formula  symmetry  functional  result
Rb2Tl2Se2S  C2/m  r2SCAN+rVV10  electron density of states mass 0.63 m_e; effective density of conduction states at 300 K 1.3e+19 per cm³; distance to the next conduction band 1.72 eV; hole mass 0.66 m_e; hole density of states mass 2.3 m_e; effective density of valence states at 300 K 8.7e+19 per cm³
C10H23NO4  P-1  r2SCAN+rVV10  electron density of states mass 4.2 m_e; effective density of conduction states at 300 K 2.1e+20 per cm³; distance to the next conduction band 0.14 eV; hole density of states mass 23 m_e; effective density of valence states at 300 K 2.8e+21 per cm³; distance to the next valence band 0.01 eV
KTaSiO5  C2/c  DFT-r2SCAN  electron density of states mass 3.8 m_e; effective density of conduction states at 300 K 1.9e+20 per cm³; distance to the next conduction band 0.27 eV; hole mass 3.3 m_e; hole density of states mass 4.9 m_e; effective density of valence states at 300 K 2.7e+20 per cm³
K2Sc2As2O  I4/mmm  DFT-r2SCAN  electron density of states mass 0.95 m_e; effective density of conduction states at 300 K 2.3e+19 per cm³; distance to the next conduction band 1.17 eV; hole mass 0.91 m_e; hole density of states mass 2.5 m_e; effective density of valence states at 300 K 1e+20 per cm³
Eu(OH)Br  C2/m  DFT-r2SCAN  electron density of states mass 0.24 m_e; effective density of conduction states at 300 K 2.9e+18 per cm³; distance to the next conduction band of its spin 1.51 eV; distance to the conduction bottom of the other spin 0.28 eV; hole density of states mass 37 m_e; effective density of valence states at 300 K 5.6e+21 per cm³
KAgNpBr6  P-31c  r2SCAN+rVV10  electron density of states mass 6.0 m_e; effective density of conduction states at 300 K 3.6e+20 per cm³; distance to the next conduction band of its spin 0.00 eV; distance to the conduction bottom of the other spin 0.65 eV; hole mass 8.0 m_e; hole density of states mass 6.8 m_e
CrSiS3  R-3  r2SCAN+rVV10  electron density of states mass 5.4 m_e; effective density of conduction states at 300 K 3.2e+20 per cm³; distance to the next conduction band of its spin 0.15 eV; hole mass 4.5 m_e; hole density of states mass 12 m_e; effective density of valence states at 300 K 1e+21 per cm³
RbAgLaBr5 (rubidium silver lanthanum bromide)  C2/c  r2SCAN+rVV10  electron density of states mass 28 m_e; effective density of conduction states at 300 K 3.6e+21 per cm³; distance to the next conduction band 0.00 eV; hole mass 3.8 m_e; hole density of states mass 3.0 m_e; effective density of valence states at 300 K 1.3e+20 per cm³
double perovskite Ba2YBiO6  -  DFT-r2SCAN  electron density of states mass 1.1 m_e; effective density of conduction states at 300 K 2.8e+19 per cm³; distance to the next conduction band 2.33 eV; hole mass 2.2 m_e; hole density of states mass 7.2 m_e; effective density of valence states at 300 K 4.9e+20 per cm³
La4PtO7 (lanthanum platinum oxide)  C2/m  DFT-r2SCAN  electron density of states mass 1.7 m_e; effective density of conduction states at 300 K 5.5e+19 per cm³; distance to the next conduction band 2.78 eV; hole mass 1.8 m_e; hole density of states mass 5.6 m_e; effective density of valence states at 300 K 3.3e+20 per cm³
Li2SnBr6 (lithium tin bromide)  R-3  r2SCAN+rVV10  electron density of states mass 2.7 m_e; effective density of conduction states at 300 K 1.1e+20 per cm³; distance to the next conduction band 3.26 eV; hole mass 2.2 m_e; hole density of states mass 4.5 m_e; effective density of valence states at 300 K 2.4e+20 per cm³
K2BaBe2F8 (potassium barium beryllium fluoride)  R-3m  DFT-r2SCAN  electron density of states mass 0.58 m_e; effective density of conduction states at 300 K 1.1e+19 per cm³; distance to the next conduction band 1.56 eV; hole mass 17 m_e; hole density of states mass 24 m_e; effective density of valence states at 300 K 3e+21 per cm³
barium diselenide  C2/c  r2SCAN+rVV10  electron density of states mass 0.81 m_e; effective density of conduction states at 300 K 1.8e+19 per cm³; distance to the next conduction band 0.16 eV; hole mass 1.6 m_e; hole density of states mass 3.9 m_e; effective density of valence states at 300 K 1.9e+20 per cm³
YWN3 (yttrium tungsten nitride)  C2/m  DFT-r2SCAN  electron density of states mass 1.6 m_e; effective density of conduction states at 300 K 5e+19 per cm³; distance to the next conduction band 1.92 eV; hole mass 1.7 m_e; hole density of states mass 5.1 m_e; effective density of valence states at 300 K 2.9e+20 per cm³
Ra(OH)2·H2O  P21/m  DFT-r2SCAN  electron density of states mass 0.42 m_e; effective density of conduction states at 300 K 6.8e+18 per cm³; distance to the next conduction band 2.03 eV; hole mass 12 m_e; hole density of states mass 22 m_e; effective density of valence states at 300 K 2.5e+21 per cm³
RbBeP (rubidium beryllium phosphide)  C2/m  r2SCAN+rVV10  electron density of states mass 3.8 m_e; effective density of conduction states at 300 K 1.8e+20 per cm³; distance to the next conduction band 0.15 eV; hole mass 0.54 m_e; hole density of states mass 4.8 m_e; effective density of valence states at 300 K 2.6e+20 per cm³
Mo2O2(PO4)(P2O7)  P2_1/c  r2SCAN+U  electron density of states mass 9.2 m_e; effective density of conduction states at 300 K 7e+20 per cm³; distance to the next conduction band of its spin 0.00 eV; distance to the conduction bottom of the other spin 0.03 eV; hole mass 4.6 m_e; hole density of states mass 6.1 m_e
CaLaGa3S7 (calcium lanthanum gallium sulfide)  P2_1  DFT-r2SCAN  electron density of states mass 0.73 m_e; effective density of conduction states at 300 K 1.6e+19 per cm³; distance to the next conduction band 0.28 eV; hole mass 1.3 m_e; hole density of states mass 1.4 m_e; effective density of valence states at 300 K 4.3e+19 per cm³
Ra3SrTe4 (radium strontium telluride)  Cmmm  r2SCAN+rVV10  electron density of states mass 0.70 m_e; effective density of conduction states at 300 K 1.5e+19 per cm³; distance to the next conduction band 0.03 eV; hole mass 0.73 m_e; hole density of states mass 1.8 m_e; effective density of valence states at 300 K 5.9e+19 per cm³
Zn2AsPO7  Cm  DFT-r2SCAN  electron density of states mass 0.40 m_e; effective density of conduction states at 300 K 6.3e+18 per cm³; distance to the next conduction band 3.82 eV; hole mass 1.6 m_e; hole density of states mass 2.0 m_e; effective density of valence states at 300 K 6.9e+19 per cm³
Na[B(OH)3][B3O3F2(OH)2]  P-1  DFT-r2SCAN  electron density of states mass 0.60 m_e; effective density of conduction states at 300 K 1.2e+19 per cm³; distance to the next conduction band 1.65 eV; hole mass 13 m_e; hole density of states mass 11 m_e; effective density of valence states at 300 K 9.4e+20 per cm³
SrCa5S6 (strontium calcium sulfide)  C2/m  DFT-r2SCAN  electron density of states mass 1.0 m_e; effective density of conduction states at 300 K 2.7e+19 per cm³; distance to the next conduction band 0.69 eV; hole mass 0.90 m_e; hole density of states mass 1.8 m_e; effective density of valence states at 300 K 5.9e+19 per cm³
Rb3CeY2O6  C2/m  r2SCAN+U  electron density of states mass 0.85 m_e; effective density of conduction states at 300 K 2e+19 per cm³; distance to the next conduction band of its spin 0.81 eV; distance to the conduction bottom of the other spin 0.06 eV; hole density of states mass 23 m_e; effective density of valence states at 300 K 2.8e+21 per cm³
brannerite-type MnV2O6  C2/m  r2SCAN+U  electron density of states mass 3.9 m_e; effective density of conduction states at 300 K 2e+20 per cm³; distance to the next conduction band of its spin 0.10 eV; distance to the conduction bottom of the other spin 0.19 eV; hole mass 1.5 m_e; hole density of states mass 1.4 m_e
CuCr2O4H  P-6m2  r2SCAN+U  electron density of states mass 2.5 m_e; effective density of conduction states at 300 K 9.9e+19 per cm³; distance to the next conduction band of its spin 0.00 eV; hole mass 3.6 m_e; hole density of states mass 20 m_e; effective density of valence states at 300 K 2.3e+21 per cm³
C8H10N4  P2_1/c  r2SCAN+rVV10  electron density of states mass 5.1 m_e; effective density of conduction states at 300 K 2.9e+20 per cm³; distance to the next conduction band 0.00 eV; hole mass 2.6 m_e; hole density of states mass 2.9 m_e; effective density of valence states at 300 K 1.3e+20 per cm³
monopotassium phosphate  P2_1/c  DFT-r2SCAN  electron density of states mass 0.53 m_e; effective density of conduction states at 300 K 9.6e+18 per cm³; distance to the next conduction band 0.64 eV; hole mass 20 m_e; hole density of states mass 19 m_e; effective density of valence states at 300 K 2.1e+21 per cm³
DyWO4Cl  C2/m  DFT-r2SCAN  electron density of states mass 1.4 m_e; effective density of conduction states at 300 K 4e+19 per cm³; distance to the next conduction band 0.45 eV; hole mass 1.7 m_e; hole density of states mass 9.7 m_e; effective density of valence states at 300 K 7.6e+20 per cm³
C12H7FeNO3S3  P2_1  r2SCAN+rVV10  electron density of states mass 2.6 m_e; effective density of conduction states at 300 K 1.1e+20 per cm³; distance to the next conduction band 0.18 eV; hole mass 7.7 m_e; hole density of states mass 5.0 m_e; effective density of valence states at 300 K 2.8e+20 per cm³
K2MgHgF6  Fm-3m  DFT-r2SCAN  electron density of states mass 0.64 m_e; effective density of conduction states at 300 K 1.3e+19 per cm³; distance to the next conduction band 4.95 eV; hole mass 5.9 m_e; hole density of states mass 21 m_e; effective density of valence states at 300 K 2.3e+21 per cm³
orthorhombic lanthanum dititanate  Cmc2_1  DFT-r2SCAN  electron density of states mass 2.2 m_e; effective density of conduction states at 300 K 8.2e+19 per cm³; distance to the next conduction band 0.03 eV; hole mass 4.6 m_e; hole density of states mass 8.9 m_e; effective density of valence states at 300 K 6.7e+20 per cm³
K2LiNbO4 (potassium lithium niobium oxide)  C2/m  DFT-r2SCAN  electron density of states mass 0.59 m_e; effective density of conduction states at 300 K 1.1e+19 per cm³; distance to the next conduction band 1.05 eV; hole mass 22 m_e; hole density of states mass 15 m_e; effective density of valence states at 300 K 1.4e+21 per cm³